Simulation summary

Rb2CsRuF6 (space group Fm-3m) / HSE03 / highest spin moment of any atom 0.872 Bohr magnetons